We ran r2SCAN on a neutral Hf-on-Pd antisite (12-fold site) in Hf<sub>3</sub>Pd<sub>4</sub> (space group R-3, No. 148) (28-atom host supercell) and found that its average outward displacement of the defect's nearest neighbors is 0.043 Å and its largest host-atom relaxation distance is 0.294 Å.

We ran r2SCAN on a neutral Cu vacancy in CuCoNiO4 (space group Imma) (28-atom cell) and found that its average outward displacement of the defect's nearest neighbors is 0.039 Å and its largest host-atom relaxation distance is 0.043 Å.

When the neutral P vacancy (site 7 of 8) in ordered Ga<sub>0.5</sub>Al<sub>0.5</sub>P (space group P3m1, No. 156) (48-atom host supercell) is calculated with r2SCAN, the average outward displacement of the defect's nearest neighbors is -0.174 Å and the largest host-atom relaxation distance is 0.208 Å.

We ran r2SCAN on a neutral Zn vacancy in Cs4CdZnPb2 (space group C2/m) (32-atom cell) and found that its average outward displacement of the defect's nearest neighbors is -0.938 Å and its largest host-atom relaxation distance is 0.938 Å.

We ran r2SCAN on the neutral Zn vacancy (next to 7 Pt, 1 Rh and 4 Zn) in RhPt<sub>5</sub>Zn<sub>6</sub> (space group P2/m, No. 10) (24-atom host supercell) and found that its average outward displacement of the defect's nearest neighbors is -0.028 Å and its largest host-atom relaxation distance is 0.077 Å.

When a neutral Au-on-Sb antisite in BaAuSb (space group P6<sub>3</sub>/mmc, No. 194) (24-atom host supercell) is calculated with r2SCAN, the average outward displacement of the defect's nearest neighbors is 0.030 Å and the largest host-atom relaxation distance is 0.035 Å.

We ran r2SCAN on a neutral Cu-on-Ga antisite (8-fold site) in Ir<sub>4</sub>CuGa<sub>3</sub> (space group I4/mmm, No. 139) (32-atom host supercell) and found that its average outward displacement of the defect's nearest neighbors is 0.004 Å and its largest host-atom relaxation distance is 0.046 Å.

When the neutral Cu vacancy in YCu<sub>2</sub>Sb<sub>2</sub>S<sub>2</sub>O<sub>4</sub> (space group I4/mmm, No. 139) (44-atom host supercell) is calculated with r2SCAN+D3(BJ), the average outward displacement of the defect's nearest neighbors is 0.058 Å and the largest host-atom relaxation distance is 0.151 Å.

We ran HSE06 on a neutral Al vacancy in Al2SnO5 (space group Cmcm) (48-atom cell) and found that its average outward displacement of the defect's nearest neighbors is 0.178 Å and its largest host-atom relaxation distance is 0.330 Å.

We ran PBEsol on the neutral Te vacancy (next to 6 Sn) in InSn<sub>3</sub>Te<sub>4</sub> (space group P4/mmm, No. 123) (32-atom host supercell) and found that its average outward displacement of the defect's nearest neighbors is -0.166 Å and its largest host-atom relaxation distance is 0.658 Å.

We ran PBEsol on a neutral Si-on-Ni antisite (next to 12 Ni, 1 Si and 1 Y) in YNi<sub>11</sub>Si (space group C2/m, No. 12) (26-atom host supercell) and found that its average outward displacement of the defect's nearest neighbors is -0.001 Å and its largest host-atom relaxation distance is 0.149 Å.

We ran HSE06 on the neutral Be vacancy in BeO (space group Pm-3n, No. 223) (48-atom host supercell) and found that its average outward displacement of the defect's nearest neighbors is 0.151 Å and its largest host-atom relaxation distance is 0.217 Å.

When the neutral I vacancy (site 2 of 2) in AgI (space group P6<sub>3</sub>mc, No. 186) (32-atom host supercell) is calculated with r2SCAN+D3(BJ), the average outward displacement of the defect's nearest neighbors is -0.189 Å and the largest host-atom relaxation distance is 0.256 Å.

We ran r2SCAN on the neutral Zn vacancy in Ag<sub>2</sub>ZnGeTe<sub>4</sub> (space group I-42m, No. 121) (32-atom host supercell) and found that its average outward displacement of the defect's nearest neighbors is -0.185 Å and its largest host-atom relaxation distance is 0.196 Å.

We ran r2SCAN+D3(BJ) on a neutral Sn-on-Hf antisite in HfSnS2Te2 (space group P3m1) (24-atom cell) and found that its average outward displacement of the defect's nearest neighbors is -0.029 Å and its largest host-atom relaxation distance is 0.181 Å.

When the neutral Mo vacancy (site 4 of 5) in NbWMo<sub>14</sub> (space group P4/mmm, No. 123) (32-atom host supercell) is calculated with r2SCAN, the average outward displacement of the defect's nearest neighbors is -0.006 Å and the largest host-atom relaxation distance is 0.038 Å.

We ran r2SCAN on a neutral V-on-Ag antisite in RbAg2FeV2O8 (space group P-3) (42-atom cell) (remark: not the ground state) and found that its average outward displacement of the defect's nearest neighbors is -0.401 Å and its largest host-atom relaxation distance is 0.433 Å.

When a neutral Ta vacancy (site 1 of 3) in Ta5Nb7 (space group Cmmm) (24-atom cell) is calculated with r2SCAN, the average outward displacement of the defect's nearest neighbors is -0.035 Å and the largest host-atom relaxation distance is 0.061 Å.

When a neutral Y-on-Ag antisite in Y3Ag3SnSe8 (space group R-3m) (30-atom cell) is calculated with r2SCAN, the average outward displacement of the defect's nearest neighbors is -0.030 Å and the largest host-atom relaxation distance is 0.145 Å.

When the neutral Si vacancy (site 13 of 13) in GeSi<sub>13</sub> (space group Cm, No. 8) (28-atom host supercell) is calculated with PBEsol, the average outward displacement of the defect's nearest neighbors is -0.233 Å and the largest host-atom relaxation distance is 0.401 Å.

When a neutral Mg vacancy in MgHfO3 (space group R-3) (70-atom cell) is calculated with r2SCAN, the average outward displacement of the defect's nearest neighbors is 0.169 Å and the largest host-atom relaxation distance is 0.230 Å.

When the neutral La vacancy in LaRh<sub>2</sub>B<sub>2</sub>N (space group I4/mmm, No. 139) (30-atom host supercell) is calculated with r2SCAN, the average outward displacement of the defect's nearest neighbors is 0.104 Å and the largest host-atom relaxation distance is 0.105 Å.

When a neutral S-on-Cu antisite in Ba2ThCu2S5 (space group C2/m) (30-atom cell) is calculated with r2SCAN, the average outward displacement of the defect's nearest neighbors is 0.349 Å and the largest host-atom relaxation distance is 0.719 Å.

When a neutral Zr-on-Ta antisite in ScZrTaO<sub>6</sub> (space group P4<sub>2</sub>nm, No. 102) (36-atom host supercell) is calculated with r2SCAN, the average outward displacement of the defect's nearest neighbors is 0.091 Å and the largest host-atom relaxation distance is 0.111 Å.

When a neutral Ta-on-Al antisite in TaAl (space group P6<sub>3</sub>/mmc, No. 194) (36-atom host supercell) is calculated with r2SCAN, the average outward displacement of the defect's nearest neighbors is 0.021 Å and the largest host-atom relaxation distance is 0.030 Å.

We ran r2SCAN on the neutral As vacancy (site 2 of 2) in TaNb<sub>5</sub>As<sub>2</sub>P<sub>4</sub> (space group Cm, No. 8) (36-atom host supercell) and found that its average outward displacement of the defect's nearest neighbors is 0.003 Å and its largest host-atom relaxation distance is 0.054 Å.

We ran r2SCAN on a neutral Sn-on-Au antisite in SrAu<sub>4</sub>Sn (space group F-43m, No. 216) (24-atom host supercell) and found that its average outward displacement of the defect's nearest neighbors is 0.011 Å and its largest host-atom relaxation distance is 0.097 Å.

We ran r2SCAN on the neutral Sb vacancy (8-fold site) in LaAgSb<sub>2</sub> (space group P4/nmm, No. 129) (32-atom host supercell) and found that its average outward displacement of the defect's nearest neighbors is -0.015 Å and its largest host-atom relaxation distance is 0.050 Å.

When a neutral Ag vacancy in AuAgCuIn (space group P3m1) (36-atom cell) is calculated with r2SCAN, the average outward displacement of the defect's nearest neighbors is 0.000 Å.

When the neutral Br vacancy (site 2 of 2) in MnBr<sub>2</sub> (space group P6<sub>3</sub>mc, No. 186) (24-atom host supercell) is calculated with r2SCAN+rVV10, the average outward displacement of the defect's nearest neighbors is 0.434 Å and the largest host-atom relaxation distance is 0.505 Å.

When the neutral Ge vacancy (site 2 of 2) in Ge<sub>2</sub>HfTiO<sub>6</sub> (space group R3m, No. 160) (40-atom host supercell) is calculated with r2SCAN, the average outward displacement of the defect's nearest neighbors is 0.292 Å and the largest host-atom relaxation distance is 0.818 Å.

We ran r2SCAN on the neutral O vacancy (site 2 of 2) in BaTa<sub>5</sub>O<sub>8</sub> (space group P4/m, No. 83) (28-atom host supercell) and found that its average outward displacement of the defect's nearest neighbors is -0.011 Å and its largest host-atom relaxation distance is 0.045 Å.